Simulation summary

At the HSE06 hybrid DFT level, AuCu₂ in I4₁/amd shows a calculated band gap of 0.00 eV.